With r2SCAN, we obtain for the Os_Ge defect in tetragonal germanium dioxide (net spin 0 μB at charge +2 and 1 μB at charge +1) (remark: such values missed their lab check) a full width at half maximum of the emission band at 0 K for electron capture at charge +2 of 0.54 eV.
With harmonic transition-state theory on RPBE//rev-vdW-DF2, we obtain for the reaction Ru(acac)3* → Ru(CH3C(O)CC(CH3)O)(acac)2* + H* on Al-terminated RuAl(100) precovered with 2.5 CH3 per nm² (1.61 nm² cell, acac: acetylacetonate) (remark: may be too fast, as any rise to the separated fragments isn't counted) a log10(kf/s⁻¹) at 200 °C of -13.7, a log10(kf/s⁻¹) at 300 °C of -9.1 and a log10(kf/s⁻¹) at 400 °C of -5.9.
Calculations on the Hᵢ–V_Hf center in monoclinic hafnium oxide (net spin 1 μB at charge -2 and 0 μB at charge -3) with r2SCAN (remark: one charge is never the lowest (negative U); such barriers missed their lab check, and real ones can be far lower) yield a height of the crossing point above the initial-state minimum in the configuration coordinate diagram, electron capture at q = -2 of 1.10 eV.
With rev-vdW-DF2, we obtain for substitutional S at the Ni site 3.3 Å below the Ni/Si-terminated NiSi(010) surface (axes b < a < c) (remark: this method missed its lab check on pure metals) an energy of substituting sulfur from gaseous H₂S less H₂ for nickel, with the removed atom going to ferromagnetic solid nickel of 2.85 eV and an energy change on moving the impurity to this site from an equivalent site 5.0 Å below the surface of -0.23 eV.
With r²SCAN on HSE06 geometries, we obtain for the Hᵢ–Al_Hf center in ordered Hf₀.₅Zr₀.₅O₂ [#7] (polar orthorhombic phase, Hf and Zr in alternate (001) planes, charge +1, spin 1/2, about C1 symmetry, nucleus: O with 1 H at 0.98 Å, 1 Al at 1.94 Å, 1 Zr at 2.43 Å and 1 Hf at 2.59 Å, 2.48 Å from the atom with the most spin) (remark: a lower, rearranged state exists) a ¹⁷O quadrupolar coupling constant CQ of -4.78 MHz and a ∫(ρ↑ − ρ↓) dV over the atom's Voronoi cell of 0.074 electrons.
With PBE0-D3(BJ) on r²SCAN+rVV10 geometries, we obtain for the reaction Ta-O + CH3OH → Ta-OCH3 + H-O of one molecule with one Ta-O bond in non-crystalline Ta₂O₅ (at one 1.9 Å bond picked for a low transition state, with the attacked Ta bonded to 6 O, and the leaving O to 2 Ta at an angle of 130° to the bond) (remark: a learned potential made the glass) a calculated band gap at Γ of the host cell before the molecule is added of 5.48 eV and a calculated supercell band gap at Γ with the unreacted molecule nearby of 5.49 eV.
With RPBE, we obtain for orthorhombic MoCo₂B₄ [#71] (remark: not checked against measurements) a total Fermi surface area, summed over both spins of 20.5 Å⁻², a Fermi velocity averaged over the Fermi surface of 4.27 ×10⁵ m/s and a Fermi-level DOS per atom of 0.281 states/(eV atom).
Calculations on complex of Y_W and a nearby H adatom in unsupported monolayer 2H-WS₂ with r²SCAN+rVV10 + spin-orbit coupling (remark: the same atoms are lower as another defect; such values missed their lab check) yield a (1+/0) donor level above the valence band of -0.22 eV, a (1+/0) donor level below the conduction band of 1.93 eV, a vacuum-referenced (+1/0) charge transition level of -5.94 eV, a (0/1-) acceptor level above the valence band of 0.66 eV, a (0/1-) acceptor level below the conduction band of 1.06 eV and a vacuum-referenced (0/-1) charge transition level of -5.07 eV.
With PBEsol, we obtain for an isolated Sn adatom on Cu(110) (remark: the same calculation in r2SCAN+rVV10 missed its lab check on metal adatoms) an Ead, free-atom reference (negative for exothermic adsorption) of -4.521 eV.
Calculations on the Auᵢ defect in cubic ordered Mg₀.₁₂₅Zn₀.₈₇₅Se [#216] (an ordered alloy) with r2SCAN yield a nearest-neighbour Au–Se distance, charge state +1 of 2.41 angstrom, a nearest-neighbour Au–Zn distance, charge state 0 of 2.51 angstrom and a nearest-neighbour Au–Zn distance, charge state -1 of 2.45 angstrom.
Calculations on an In atom (bonded to 6 O; 3.89 Å from the defect) at an O vacancy holding one H (charge -1; as H on metal; the missing O was bonded to 3 In; nearest metals In at 1.7 Å, In at 1.9 Å, In at 2.3 Å, Zn at 3.0 Å and In at 3.8 Å) in a-InZnO (In:Zn = 5:1) with LAK on r²SCAN geometries (remark: such values missed their lab check, which had only other elements; a learned potential made the glass; it may ionize in a larger cell; metals trap two of the electrons, and in HSE06 such forms are almost never as stable as charge +1) yield a C_Q(¹¹⁵In) of 320 MHz.
Calculations on an O atom (bonded to 3 Ga at 1.88 to 1.92 Å) in amorphous Ga₂O₃ (a-Ga₂O₃) (defect-free, quenched sample 7) with LAK on r²SCAN geometries (remark: such values missed their lab check; a learned potential made the glass) yield an electric quadrupole coupling constant C_Q of the O-17 nucleus of 6.08 MHz.